Computed values

trigonal HfZr$_3$S$_3$Se$_5$ (space group P3m1, No. 156)
functional: r²SCAN+D3(BJ)
directionally averaged hole effective mass (harmonic mean): 0.292 m_0
isotropic shear modulus μ (Hill approximation): 24.65 GPa
polycrystalline Young's modulus (Hill): 60.11 GPa
C$_{11}$: 129.2 GPa
C$_{12}$: 26.06 GPa

trigonal Li$_2$BaSe$_2$ (space group P$\bar{3}$m1, No. 164)
functional: DFT-PBEsol
directionally averaged hole effective mass (harmonic mean): 0.534 m_0
isotropic shear modulus μ (Hill approximation): 23.12 GPa
polycrystalline Young's modulus (Hill): 57.12 GPa
C$_{11}$: 60.54 GPa
C$_{12}$: 17.16 GPa

rhombohedral MgCd$_4$S$_5$ (space group R3m, No. 160)
functional: vdW-DF2
directionally averaged hole effective mass (harmonic mean): 0.344 m_0

tetragonal B$_2$GaAl$_2$N$_5$ (space group I$\bar{4}$m2, No. 119)
functional: DFT-PBEsol
remark: doubtful
directionally averaged hole effective mass (harmonic mean): 0.705 m_0

LaScCu2O2Te2 (space group P4mm)
functional: TASK
directionally averaged hole effective mass (harmonic mean): 0.472 m_0

rhombohedral BaMg$_2$P$_2$O$_8$ (space group R$\bar{3}$, No. 148)
functional: DFT (r2SCAN)
directionally averaged hole effective mass (harmonic mean): 2.218 m_0

CsKYInCl6 (space group R3)
functional: DFT-PBEsol
remark: doubtful
directionally averaged hole effective mass (harmonic mean): 0.978 m_0

tetragonal K$_2$NaLiTe$_2$ (space group P$\bar{4}$m2, No. 115)
functional: mTASK
remark: doubtful
directionally averaged hole effective mass (harmonic mean): 1.159 m_0

triclinic SrAg$_2$SiS$_3$Se (space group P1, No. 1)
functional: rev-vdW-DF2
directionally averaged hole effective mass (harmonic mean): 0.370 m_0

rhombohedral InBAl$_3$N$_5$ (space group R3m, No. 160)
functional: MN15-L
directionally averaged hole effective mass (harmonic mean): 0.676 m_0

rhombohedral B$_3$Al$_4$P$_3$As$_4$ (space group R3m, No. 160)
functional: r²SCAN+rVV10
directionally averaged hole effective mass (harmonic mean): 0.312 m_0

tetragonal BaCa$_2$PBi (space group P4mm, No. 99)
functional: hybrid DFT (HSE06)
remark: doubtful
directionally averaged hole effective mass (harmonic mean): 0.807 m_0

NaK2AgO2 (space group I4/mmm)
functional: v2-sregTM
directionally averaged hole effective mass (harmonic mean): 2.228 m_0

hexagonal KNaS (space group P6$_3$/mmc, No. 194)
functional: MS2
directionally averaged hole effective mass (harmonic mean): 0.884 m_0

Cs3Rb3ZnHg2Te3 (space group Imm2)
functional: AK13
remark: doubtful
directionally averaged hole effective mass (harmonic mean): 1.563 m_0

rhombohedral BeHg$_2$Zn$_2$S$_5$ (space group R3m, No. 160)
functional: AM05
directionally averaged hole effective mass (harmonic mean): 0.343 m_0

CsVOBr2Cl2 (space group C2)
functional: DFT-PBEsol
remark: doubtful
directionally averaged hole effective mass (harmonic mean): 2.226 m_0

Na2LiSe3 (space group Cm)
functional: r²SCAN+D3(BJ)-ATM
directionally averaged hole effective mass (harmonic mean): 1.171 m_0

rhombohedral Mg$_4$SnSe$_2$Te$_3$ (space group R3m, No. 160)
functional: TASK
directionally averaged hole effective mass (harmonic mean): 0.613 m_0

In4PAs2Sb (space group I-4)
functional: mTASK
directionally averaged hole effective mass (harmonic mean): 0.103 m_0

trigonal MgCdSSe (space group P3m1, No. 156), at p = 3 GPa
functional: WC
directionally averaged hole effective mass (harmonic mean): 0.496 m_0

Ba4SrTe5 (space group R-3m)
functional: MS-PBEl
directionally averaged hole effective mass (harmonic mean): 0.443 m_0

Li2O (space group Fm-3m), +3% uniaxial strain along [111]
functional: DFT (LDA)
directionally averaged hole effective mass (harmonic mean): 1.374 m_0
energy difference ΔE with respect to the unstrained lattice: 3.227 meV/atom
uniaxial normal stress (compression negative): 4.412 GPa

monoclinic Li$_2$Ga$_2$STe$_3$ (space group C2, No. 5)
functional: DFT-PBEsol
directionally averaged hole effective mass (harmonic mean): 0.367 m_0
isotropic shear modulus μ (Hill approximation): 14.79 GPa
polycrystalline Young's modulus (Hill): 38.58 GPa
Poisson's ratio (Voigt–Reuss–Hill average): 0.304
polycrystalline longitudinal elastic wave velocity v$_l$: 3.442 km s⁻¹